| Compound | Theory | Remark | Reaction threshold energy from thermochemistry at 0 K [eV] |
|---|---|---|---|
| gas-phase reaction e + AlF(NH₂) → Al(NH₂) + F⁺ + 2e | B2GP-PLYP-D3(BJ)//ωB97X-D3(BJ) | not checked against measurements | 22.31 |
| gas-phase ion-pair formation e⁻ + GeEt4 → GeEt3⁺ + C2H5⁻ + e⁻ | PBE0-D3(BJ)//ωB97X-D3(BJ) | not checked against measurements | 9.56 |